Compound  Space group  Case  Functional  Remark  Result
Cu7GaSi2  I4/mmm  -  vdW-DF2  -  electronic DOS in a window of about ±0.4 eV centered on the Fermi energy 0.306 states/eV per atom
monoclinic Ga2S2Te  Cc  (010) surface, film thickness 10.4 Å  HSEsol  doubtful: it includes the strain energy of another functional's geometry  surface energy 0.60 J m-2
orthorhombic Nb5Si3  Fmmm  substitutional vanadium on the niobium site (4-fold site), sublattice concentration 1/20  r²SCAN  -  electronic DOS in a window of about ±0.4 eV centered on the Fermi energy 0.408 states/eV per atom
triclinic Sn2S3Se  P-1  2D form, 2 layers thick  rVV10  -  energy of cleavage 0.34 J m-2
Hf2CuGe  -  (010) slab, ~8 Å thick, indexed on the ordered crystal's axes, outermost Cu replaced by Ni  HSE  -  electronic DOS in a window of about ±0.2 eV centered on the Fermi energy 0.434 states/eV per atom
Cu8Al3  C2/m  -  LDA  doubtful: it includes the strain energy of another functional's geometry  heat of formation -0.22 eV per atom
monoclinic Pd8AgZn2  C2/m  (100) surface, film thickness 6.5 Å  GGA-PBEsol  -  work function φ 4.83 eV
Hf3IrAu2Al3  P-62m  (10-10) surface, 5.8 Å film  r²SCAN  -  work function φ 3.59 eV
ZrTiCoPd  P4mm  -  PET-OMat-S (machine-learned potential)  -  Voigt–Reuss–Hill shear modulus 29.92 GPa; Hill-averaged Young's modulus 84.02 GPa; c11 163.4 GPa; c12 141.7 GPa; c13 122.5 GPa; c33 215.6 GPa
TaNb2O6  P42/mnm  (001) surface, 17.5 Å film  r2SCAN+D3(BJ)  -  surface energy 1.53 J m-2
HfRh6Ge3P  P-6m2  neutral Rh vacancy (11-fold site), 33-atom cell  GGA-PBEsol  -  electronic DOS in a window of about ±0.4 eV centered on the Fermi energy 0.451 states/eV per atom
LaNi2Al5  Immm  (010) surface, 7.0 Å film  HSE12s+SOC  -  work function φ 3.90 eV
monoclinic AgNCO  P21/m  substitutional arsenic on the oxygen site, sublattice concentration 1/8  r2SCAN+D3(BJ)  -  substitutional energy 1.79 eV
tetragonal MgLaPdSi2  I-4m2  substitutional tin on the silicon site, sublattice concentration 1/10  HSE  -  substitutional energy 0.38 eV
rhombohedral CaIrGaAl  R3m  (11-20) surface, film thickness 4.3 Å  BEEF-vdW  doubtful: it includes the strain energy of another functional's geometry  surface energy 1.08 J m-2
CoCuSn2  P-3m1  -  PET-OMat-S (machine-learned potential)  -  Voigt–Reuss–Hill shear modulus 35.19 GPa; Hill-averaged Young's modulus 94.05 GPa; c11 135.0 GPa; c12 89.17 GPa; c13 64.54 GPa; c33 155.6 GPa